First-principles data

When triclinic Cu$_{3}$VSi$_{8}$P$_{12}$ (space group P1) is calculated with r2SCAN meta-GGA, the shear modulus is 49 GPa and the Young's modulus is 126 GPa.

We ran RPBE on the (110) cubic Ti-W-Re compound TiW$_{2}$Re surface (space group F$\bar{4}$3m) and found that its adsorption energy of atomic hydrogen at the GGA-RPBE level is -0.828 eV.

When Zn16CrHf7O32 (space group C2/m) is calculated with r2SCAN meta-GGA, the mean atomic volume is 12 Å3/atom.

We ran the study of adsorption in BEEF-vdW (on RPBE's structures) on the (001) monoclinic Zr-V-Ni-Ru compound Zr$_{4}$V$_{4}$Ni$_{3}$Ru surface (space group Pm) (slab: large) and found that its BEEF-vdW uncertainty in the adsorption energy of CO is 0.26 eV.